Calculated properties

When LiZr$_2$NiIn (Cmmm, orthorhombic) is calculated with LDA, the density of electronic states g(E) within roughly 0.2 eV on either side of the Fermi level is 0.814 states/eV per atom.